Simulation summary

α-Al<sub>2</sub>O<sub>3</sub> [#167], W interstitial, charge +1, spin 1/2, about Ci symmetry, nucleus: Al with 6 O at 1.83 to 1.98 Å, 3.69 Å from the atom with the most spin, mean of 2 alike
functional: DD-PBE0 on HSE06 geometries
remark: the isotropic part lacks core polarization
a<sub>iso</sub>(²⁷Al): 3.31 MHz
axial hyperfine coupling constant b of ²⁷Al with A∥ = a + 2b: 0.55 MHz